First-principles data

Crystal & Space group & Theory & Speed of sound (shear waves, polycrystal) [km s⁻¹] & Debye temperature from elastic wave velocities [K] \\
\hline
LaY2Rh3C6 & C2 & SevenNet-l3i5 (machine-learned potential) & 2.747 & 379.4 \\
monoclinic ordered Zn$_{0.8}$Cd$_{0.2}$S$_{0.4}$Te$_{0.6}$ & No. 8 & GGA-PBEsol & 2.122 & 240.8 \\